| formula | symmetry | system | theory | remark | result |
|---|---|---|---|---|---|
| GaAl3P4 | P-43m | Gd on Al's site, an ordered alloy | HSE06 | - | sole stable charge state 0.00 e |
| otherwise clean AlAs(110) | - | reaction SH* → S* + H* (decomposition of an adsorbed fragment; the group's H moves to a surface As atom that is three or more bonds from its site, and its S atom bonds to a surface Al atom that is two bonds from its site) at two bonded surface atoms (Al-SH and As-H), 1.36 nm² cell | HSE06-D3(BJ)//r2SCAN+rVV10 | r2SCAN+rVV10 missed its lab check on barriers; the products lie above the transition state; the saddle covers only part of the step | activation energy 0.49 eV |